Computed values

crystal  space group  method  direct absorption onset at α = 1 μm⁻¹ [eV]  calculated absorption onset energy minus bandgap [eV]  direct absorption onset at α = 10 μm⁻¹ [eV]  optical absorption coefficient for vertical transitions at a wavelength of 589 nm [per μm]  ideal PCE at 0.5 μm absorber thickness (direct transitions only) [%]
orthorhombic BeKS₃Sc  #63  r²SCAN shifted to the HSE06 gap  3.18  0.09  3.69  0.00  2.8
orthorhombic ordered In₀.₅Ga₀.₅F₂  #63  r²SCAN shifted to the HSE06 gap  4.13  0.47  4.13  0.00  0.0